Computed values

formula, space group, case, theory, remark, result
(11-20) ordered PbS0.5Se0.5 surface, R-3m, 4.3 Å slab, DFT (LDA), doubtful: it includes the strain energy of another functional's geometry, surface energy per unit area 0.35 J m-2
InAl2As3, P3m1, -, GLLB-SC, -, calculated lowest direct band-gap energy E_dir 1.758 eV